Computed values

compound; space group; system; theory; result
LuAl(BO₃)₂; R3̄, #148; temperature: 300, grain: 20, mass of: Lu, mass: 45.0; Boltzmann equation in r2SCAN, with Lu's mass set to 45; "mean lattice thermal conductivity at 300 K by the Boltzmann equation in r2SCAN, with one element's mass changed 17.85 W/(m K); lattice thermal conductivity in its best direction at 300 K by the Boltzmann equation in r2SCAN, with one element's mass changed 18.85 W/(m K); lattice thermal conductivity in its worst direction at 300 K by the Boltzmann equation in r2SCAN, with one element's mass changed 15.84 W/(m K); ratio of the best direction's lattice thermal conductivity to the worst's at 300 K by the Boltzmann equation in r2SCAN, with one element's mass changed 1.19; mean lattice thermal conductivity with one isotope of each element at 300 K by the Boltzmann equation in r2SCAN, with one element's mass changed 17.98 W/(m K); mean width of the phonons, as a share of their frequency, at 300 K by the Boltzmann equation in r2SCAN, with one element's mass changed 1.0 %"
Cs5Ag2Cl4; P4/mmm; -; r²SCAN; "width of the clear window above the lowest plasmon 4.67 eV; width of the hyperbolic range of photon energy 0.99 eV; chroma C* 23; lightness L* 36; redness a* 19; yellowness b* 13"
Li₃IrAl₂; P3̄m1, #164; -; r²SCAN; "highest vibration at Γ, without the longitudinal shift 494 cm⁻¹; lowest optical vibration 68 cm⁻¹; root-mean-square frequency of the vibrations 296 cm⁻¹"
Ag2AsOF5; Imm2; -; the Bethe-Salpeter equation (on r2SCAN's bands); "total oscillator strength of the first bright exciton 0.11 per nm³; height of the lowest singlet exciton above the lowest triplet 402.9 meV; best-polarised oscillator strength of the first bright exciton 0.3 per nm³; binding energy of the lowest singlet exciton by the Bethe-Salpeter equation 1.329 eV; height of the first bright exciton above the lowest singlet 244 meV; separation of the lowest singlet from the first that isn't dark 0.000 meV"
CaNi4B4; P42/nmc; -; r²SCAN; bulk modulus 202 GPa
KCuCdS₂; I4̄m2, #119; element: Cu; PBEsol, harmonic; "lowest optical phonon at Γ (negative if imaginary) by PBEsol -25 cm⁻¹; highest phonon at Γ without the LO shift by PBEsol 271 cm⁻¹; lowest phonon among the waves that double the cell (negative if imaginary) by PBEsol -35 cm⁻¹; most imaginary phonon (negative, or 0 if there is none) by PBEsol -35 cm⁻¹; top of the phonon spectrum by PBEsol 298 cm⁻¹"
AuGe₂SbTe₄; Cmmm, #65; -; r2SCAN+rVV10; "mean absorption of a small sphere in water from 700 to 1350 nm 1.7 μm² per μm³; mean absorption of a small sphere in water from 400 to 700 nm 5.8 μm² per μm³"
KHg₂Ga₂; I4/mmm, #139; -; PBE; formation energy -0.11 eV/atom